Simulation summary

Compound, Space group, Case, Theory, Result, experiment
zircon-type TaBO4, -, -, r2SCAN meta-GGA, shear modulus 171.4 GPa; Young modulus 432 GPa, -
NaBaScBr6, No. 163, -, DFT (PBE), calculated energy gap 3.2 eV, -
Ni3Pt5Zn2, No. 65, "double counting: fixed, kelvin: 600", PBEsol+DMFT at 600 K with a fixed double counting, "DMFT magnetic-ion character of the band-edge states (lesser of the two edge values, 0 if there is no gap or a broad band defines it) 0.0 %", -
BaSrHf2O6, I-42m, -, r2SCAN meta-GGA, net magnetization 0.0 μB/atom, -
RbCr2F6, No. 99, -, r²SCAN+U, maximum local magnetic moment 3.05 μ_B; saturation magnetization 0.00 T; energetic preference for ferromagnetism over the lowest-lying alternative ordering -7 meV per magnetic atom, -
CsCoCl4, No. 14, -, r²SCAN+U, calculated energy gap 0.6 eV, -
LaYTe3, No. 160, -, rev-vdW-DF2, calculated direct band gap 1.45 eV, -
Ba2CaCu2HgO6, P4/mmm, -, r2SCAN meta-GGA, net magnetization 0.0 μB/atom, -
IrBi2, Pbcn, -, r2SCAN meta-GGA, shear modulus 34 GPa; Young modulus 92 GPa, -
Ir2S3, Pbcn, -, r²SCAN+rVV10, mass density 10.19 g/cm³; crystal binding energy relative to isolated atoms 5.40 eV/atom, "density = 10.2 g/cm³, cohesive energy = 5.06 eV per atom"
LiSrCl3, No. 194, -, r²SCAN+rVV10, V/N 21 Å³/atom, -
Ag2HgSnSe4, No. 7, -, HSE06 hybrid DFT, calculated energy gap 0.6 eV, -